DFT results

| compound | system | functional | remark | mean metal–ligand bond distance ⟨d⟩ in metal layer 1 numbered from the surface and averaged over the two faces [Å] | mean metal–ligand bond distance ⟨d⟩ in metal layer 2 numbered from the surface and averaged over the two faces [Å] | mean metal–ligand bond distance ⟨d⟩ in metal layer 3 numbered from the surface and averaged over the two faces [Å] | mean metal–ligand bond distance ⟨d⟩ in metal layer 4 numbered from the surface and averaged over the two faces [Å] | mean metal–ligand bond distance ⟨d⟩ in metal layer 5 numbered from the surface and averaged over the two faces [Å] | mean metal–ligand bond distance ⟨d⟩ in metal layer 6 numbered from the surface and averaged over the two faces [Å] |
|---|---|---|---|---|---|---|---|---|---|
| vacuum-separated ZrO2 (-101) slab containing 12 cation layers and constructed from the monoclinic structure (space group P21/c) | unpassivated | r²SCAN+rVV10 | not checked against measurements | 2.045 | 2.140 | 2.162 | 2.142 | 2.143 | 2.144 |